DFT results

Sn3SeTe2 [C2/c], -0.8% biaxial strain in the (001) plane; r²SCAN; E_strain 0.922 meV/atom; direction-averaged in-plane stress σip (positive for tension) -0.535 GPa
yttrium tin carbide Y2SnC [P6_3/mmc], -1.2% uniaxial strain along [11-20]; PET-OMat-S (machine-learned potential); E_strain 1.415 meV/atom; uniaxial normal stress (compression negative) -1.637 GPa
ordered Ba0.75Sr0.25Mg [P4/mmm], +1.5% uniaxial strain along [001]; SevenNet-l3i5 (machine-learned potential); E_strain 0.268 meV/atom; uniaxial normal stress (compression negative) 0.137 GPa
Fe4PtPd [F-43m], +2% uniaxial strain along [001]; EAM (force field); E_strain 3.012 meV/atom; uniaxial normal stress (compression negative) 3.927 GPa
intermetallic BaMgCu [P4/nmm], -2% biaxial strain in the (001) plane; r²SCAN (remark: doubtful); E_strain 3.012 meV/atom
strontium iron tantalum oxide Sr2FeTaO6 [P4/mmm], +2% biaxial strain in the (001) plane; PET-OMat-S (machine-learned potential); E_strain 10.56 meV/atom; direction-averaged in-plane stress σip (positive for tension) 6.269 GPa
V2Pt3 [Immm], +3% biaxial strain in the (100) plane; MEAM (force field); E_strain 31.77 meV/atom; direction-averaged in-plane stress σip (positive for tension) 10.63 GPa
B2 IrAl, +1% uniaxial strain along [110]; LDA; E_strain 1.489 meV/atom; uniaxial normal stress (compression negative) 3.355 GPa
Au6InSb [Pmm2], +3% uniaxial strain along [100]; GGA-PBEsol; E_strain 3.213 meV/atom; uniaxial normal stress (compression negative) 2.135 GPa
vacancy-ordered double perovskite Rb2PtCl6 [Fm-3m], +0.5% biaxial strain in the (001) plane; CHGNet 0.3.0 (machine-learned potential); E_strain 0.081 meV/atom; direction-averaged in-plane stress σip (positive for tension) 0.092 GPa
In3GaAl4SbAs7 [Pm], +1.2% biaxial strain in the (100) plane; GGA-PBEsol; E_strain 2.286 meV/atom; direction-averaged in-plane stress σip (positive for tension) 1.213 GPa
intermetallic YPd5Al4 [P4/mmm], -1.5% uniaxial strain along [100]; HSE (remark: doubtful: differences from other cells or methods may come from unequal k-meshes, smearings or other settings); E_strain 0.619 meV/atom; uniaxial normal stress (compression negative) -1.039 GPa
tungsten oxide WO3 [P4/nmm], +2.25% shear strain between [100] and [001]; vdW-DF3-opt2; E_strain 1.286 meV/atom; shear stress 1.303 GPa
intermetallic Au3Cu2 [P-3m1], +3.6% uniaxial strain along [11-20], other dimensions held; GGA-PBEsol (remark: doubtful); E_strain 10.10 meV/atom
TiMoSe2Te2 [P3m1], +2.4% biaxial strain in the (0001) plane; rev-vdW-DF2; E_strain 9.965 meV/atom; direction-averaged in-plane stress σip (positive for tension) 3.026 GPa
Bi2GeO5 [Cmc21], +3% biaxial strain in the (001) plane, other dimensions held; r²SCAN; E_strain 13.30 meV/atom; direction-averaged in-plane stress σip (positive for tension) 4.780 GPa
intermetallic Pt2Al [Pmma], -3% biaxial strain in the (100) plane, other dimensions held; MEAM (force field); E_strain 53.22 meV/atom; direction-averaged in-plane stress σip (positive for tension) -21.48 GPa
omega-Ti, +0.5% uniaxial strain along [0001]; PET-OMat-S (machine-learned potential); E_strain 0.371 meV/atom; uniaxial normal stress (compression negative) 1.343 GPa
zirconium molybdenum tin sulfide ZrMoSn2S8 [C2/m], +2.4% uniaxial strain along [100]; PET-MAD-S 1.6 (machine-learned potential); E_strain 3.043 meV/atom; uniaxial normal stress (compression negative) 1.760 GPa
β-MgMoO4 [C2/m], +3% uniaxial strain along [100]; SevenNet-l3i5 (machine-learned potential); E_strain 3.621 meV/atom; uniaxial normal stress (compression negative) 2.783 GPa
intermetallic Ru3Ni [Pmm2], -1.5% biaxial strain in the (001) plane; CHGNet 0.3.0 (machine-learned potential); E_strain 4.580 meV/atom; direction-averaged in-plane stress σip (positive for tension) -3.964 GPa
ordered CdSe0.5Te0.5 [P3m1], +3% biaxial strain in the (11-20) plane; GGA-PBEsol; E_strain 11.08 meV/atom; direction-averaged in-plane stress σip (positive for tension) 1.981 GPa
molybdenum gold oxide Mo4Au3O12 [Im-3], -2% biaxial strain in the (001) plane; PET-OMat-S (machine-learned potential); E_strain 8.529 meV/atom; direction-averaged in-plane stress σip (positive for tension) -5.122 GPa
PbSnO3 [C2/m], -1.5% biaxial strain in the (001) plane; rev-vdW-DF2; E_strain 4.975 meV/atom; direction-averaged in-plane stress σip (positive for tension) -3.257 GPa